Relaxed structures from a DFT study of CF2 adsorbed on bare monoclinic ZrO2(001)

They can include metastable forms and reference structures, such as a clean host or a free molecule. Learned potentials proposed many of the starting structures, and made any amorphous part.

A slab (1 C, 2 F, 64 O and 32 Zr atoms), relaxed in r2SCAN+rVV10 with the first 24 atoms held:
99
Lattice="10.2553 0 0 0 10.4642 0 0 0 27" pbc="T T F"
O 4.068 3.734 5
O 9.196 3.734 5
O 4.068 8.966 5
O 9.196 8.966 5
O 1.314 1.067 5.239
O 6.441 1.067 5.239
O 1.314 6.299 5.239
O 6.441 6.299 5.239
Zr 2.827 5.001 5.897
Zr 7.954 5.001 5.897
Zr 2.827 10.233 5.897
Zr 7.954 10.233 5.897
Zr 0.121 2.426 6.085
Zr 5.249 2.426 6.085
Zr 0.121 7.658 6.085
Zr 5.249 7.658 6.085
O 1.55 3.726 6.686
O 6.678 3.726 6.686
O 1.55 8.959 6.686
O 6.678 8.959 6.686
O 3.697 1.302 6.989
O 8.825 1.302 6.989
O 3.697 6.534 6.989
O 8.825 6.534 6.989
O 3.952 3.989 7.605
O 9.083 3.992 7.603
O 3.948 9.226 7.618
O 9.087 9.218 7.599
O 0.94 1.568 7.949
O 6.058 1.576 7.971
O 0.935 6.806 7.968
O 6.059 6.806 7.978
Zr 2.494 2.828 8.498
Zr 7.633 2.823 8.497
Zr 2.489 8.068 8.512
Zr 7.626 8.064 8.491
Zr 4.804 0.241 8.816
Zr 9.949 0.229 8.8
Zr 4.815 5.452 8.817
Zr 9.936 5.467 8.816
O 6.35 9.408 9.337
O 6.344 4.143 9.359
O 1.22 4.164 9.354
O 1.22 9.39 9.369
O 3.268 1.314 9.717
O 8.418 1.312 9.704
O 3.264 6.543 9.747
O 8.39 6.558 9.726
O 3.631 3.888 10.21
O 8.756 3.896 10.211
O 3.604 9.108 10.249
O 8.729 9.114 10.213
O 0.581 1.09 10.601
O 0.525 6.307 10.649
O 5.663 1.056 10.678
O 5.624 6.238 10.679
Zr 2.103 5.005 11.144
Zr 7.193 10.191 11.131
Zr 7.197 4.949 11.173
Zr 2.096 10.251 11.17
Zr 9.631 2.449 11.454
Zr 4.433 2.458 11.508
Zr 4.374 7.603 11.507
Zr 9.481 7.616 11.482
O 0.857 3.712 12.045
O 5.911 8.882 12.002
O 5.992 3.653 12.123
O 0.664 9.065 12.086
O 8.104 1.249 12.298
O 3.013 1.253 12.34
O 8.014 6.436 12.352
O 2.801 6.547 12.405
O 8.408 3.865 12.891
O 3.215 3.996 12.867
O 8.275 9.124 12.924
O 3.134 9.183 12.931
O 0.278 1.563 13.283
O 0.115 6.786 13.312
O 5.351 1.586 13.426
O 5.219 6.755 13.368
Zr 7.127 2.432 13.742
Zr 9.422 0.06 13.946
Zr 1.583 8.076 13.851
Zr 6.678 8.058 13.906
Zr 1.685 2.933 13.996
Zr 4.014 0.238 14.068
Zr 9.095 5.468 14.079
Zr 3.76 5.574 14.175
O 0.275 4.181 14.722
O 5.49 9.402 14.747
O 8.109 1.179 14.921
O 2.704 1.373 14.95
O 0.484 9.367 14.861
O 7.858 6.774 14.967
O 2.695 6.937 15.044
O 6.649 4.012 15.17
F 2.935 4.094 15.381
C 5.715 4.787 15.441
F 5.822 5.292 16.671

A slab (1 C, 2 F, 64 O and 32 Zr atoms), relaxed in r2SCAN+rVV10 with the first 24 atoms held:
99
Lattice="10.2553 0 0 0 10.4642 0 0 0 27" pbc="T T F"
O 4.068 3.734 5
O 9.196 3.734 5
O 4.068 8.966 5
O 9.196 8.966 5
O 1.314 1.067 5.239
O 6.441 1.067 5.239
O 1.314 6.299 5.239
O 6.441 6.299 5.239
Zr 2.827 5.001 5.897
Zr 7.954 5.001 5.897
Zr 2.827 10.233 5.897
Zr 7.954 10.233 5.897
Zr 0.121 2.426 6.085
Zr 5.249 2.426 6.085
Zr 0.121 7.658 6.085
Zr 5.249 7.658 6.085
O 1.55 3.726 6.686
O 6.678 3.726 6.686
O 1.55 8.959 6.686
O 6.678 8.959 6.686
O 3.697 1.302 6.989
O 8.825 1.302 6.989
O 3.697 6.534 6.989
O 8.825 6.534 6.989
O 3.961 3.993 7.588
O 9.086 3.985 7.6
O 3.95 9.219 7.62
O 9.078 9.224 7.607
O 0.933 1.576 7.964
O 6.058 1.566 7.982
O 0.937 6.81 7.961
O 6.065 6.807 7.959
Zr 2.505 2.828 8.485
Zr 7.628 2.828 8.496
Zr 2.482 8.08 8.518
Zr 7.629 8.052 8.498
Zr 4.819 0.214 8.834
Zr 9.94 0.235 8.813
Zr 4.813 5.466 8.796
Zr 9.947 5.46 8.803
O 1.225 4.155 9.34
O 6.371 4.197 9.316
O 6.332 9.345 9.398
O 1.224 9.422 9.351
O 3.262 1.303 9.739
O 8.371 1.302 9.732
O 3.277 6.547 9.733
O 8.416 6.553 9.716
O 3.629 3.866 10.17
O 8.745 3.88 10.217
O 8.75 9.125 10.219
O 3.605 9.117 10.255
O 0.521 1.076 10.642
O 0.561 6.304 10.616
O 5.628 1.009 10.674
O 5.675 6.3 10.655
Zr 2.118 5 11.119
Zr 7.194 4.955 11.142
Zr 7.223 10.223 11.155
Zr 2.099 10.285 11.186
Zr 4.332 2.378 11.49
Zr 9.53 2.407 11.504
Zr 4.38 7.612 11.508
Zr 9.582 7.656 11.459
O 5.96 3.579 11.954
O 0.844 8.944 12.029
O 0.75 3.789 12.072
O 5.797 9.111 12.218
O 8.056 1.21 12.35
O 8.082 6.47 12.332
O 2.812 1.338 12.392
O 2.949 6.457 12.355
O 3.218 3.954 12.774
O 8.309 3.889 12.898
O 3.248 9.088 12.945
O 8.349 9.092 12.902
O 0.166 1.579 13.338
O 0.248 6.783 13.284
O 5.341 6.756 13.334
O 5.286 1.468 13.374
Zr 6.744 2.819 13.87
Zr 1.681 2.923 13.859
Zr 7.038 7.705 13.866
Zr 1.623 8.123 13.929
Zr 4.764 10.103 13.872
Zr 9.33 5.331 13.975
Zr 9.145 0.249 14.061
Zr 3.978 5.411 14.122
O 5.654 4.242 14.646
O 0.357 4.08 14.772
O 0.357 9.436 14.755
O 2.839 6.857 14.941
O 6.116 9.17 14.9
O 7.895 1.505 14.956
O 8.094 6.48 15.003
O 3.251 0.243 15.317
F 2.961 3.901 15.261
C 2.374 1.116 15.379
F 1.714 1.087 16.545

A slab (64 O and 32 Zr atoms), relaxed in r2SCAN+rVV10 with the first 24 atoms held:
96
Lattice="10.2553 0 0 0 10.4642 0 0 0 27" pbc="T T F"
O 4.068 3.734 5
O 9.196 3.734 5
O 4.068 8.966 5
O 9.196 8.966 5
O 1.314 1.067 5.239
O 6.441 1.067 5.239
O 1.314 6.299 5.239
O 6.441 6.299 5.239
Zr 2.827 5.001 5.897
Zr 7.954 5.001 5.897
Zr 2.827 10.233 5.897
Zr 7.954 10.233 5.897
Zr 0.121 2.426 6.085
Zr 5.249 2.426 6.085
Zr 0.121 7.658 6.085
Zr 5.249 7.658 6.085
O 1.55 3.726 6.686
O 6.678 3.726 6.686
O 1.55 8.959 6.686
O 6.678 8.959 6.686
O 3.697 1.302 6.989
O 8.825 1.302 6.989
O 3.697 6.534 6.989
O 8.825 6.534 6.989
O 3.953 3.987 7.631
O 9.089 3.996 7.568
O 3.95 9.232 7.619
O 9.083 9.212 7.605
O 0.939 1.575 7.955
O 6.058 1.576 7.97
O 0.926 6.819 7.971
O 6.055 6.809 7.986
Zr 2.497 2.822 8.509
Zr 7.638 2.826 8.475
Zr 2.489 8.069 8.504
Zr 7.619 8.074 8.511
Zr 9.967 0.211 8.803
Zr 4.799 0.251 8.821
Zr 4.818 5.458 8.837
Zr 9.914 5.472 8.792
O 1.25 4.214 9.308
O 6.347 9.42 9.341
O 6.342 4.142 9.359
O 1.238 9.386 9.368
O 3.272 1.324 9.725
O 8.42 1.307 9.704
O 3.261 6.563 9.75
O 8.366 6.538 9.75
O 8.779 3.885 10.107
O 8.727 9.093 10.227
O 3.633 3.911 10.301
O 3.613 9.133 10.257
O 0.578 1.047 10.589
O 5.671 1.081 10.685
O 0.491 6.282 10.657
O 5.63 6.266 10.687
Zr 2.054 5.015 11.11
Zr 7.25 4.959 11.145
Zr 7.222 10.217 11.138
Zr 2.088 10.251 11.198
Zr 9.578 2.427 11.392
Zr 4.41 7.658 11.475
Zr 4.487 2.455 11.56
Zr 9.45 7.579 11.556
O 0.969 3.584 11.935
O 5.897 8.927 12.002
O 6.002 3.727 12.137
O 0.677 9.005 12.065
O 8.099 1.259 12.305
O 3.006 1.281 12.362
O 7.928 6.436 12.421
O 2.826 6.548 12.395
O 8.546 3.867 12.672
O 8.258 9.151 12.903
O 3.096 9.217 12.987
O 0.253 1.502 13.213
O 3.223 3.992 13.178
O 0.045 6.8 13.355
O 5.224 6.796 13.406
O 5.331 1.686 13.474
Zr 7.156 2.643 13.795
Zr 1.583 2.851 13.909
Zr 1.458 8.117 13.879
Zr 6.693 8.135 13.936
Zr 9.312 0.116 13.969
Zr 3.716 5.747 14.041
Zr 4.015 0.318 14.093
Zr 8.876 5.377 14.207
O 0.357 4.199 14.673
O 5.467 9.479 14.761
O 8.082 1.244 14.943
O 7.34 4.227 14.909
O 0.43 9.436 14.876
O 2.736 1.533 15.003
O 7.906 7.014 15.002
O 2.583 6.878 15.07
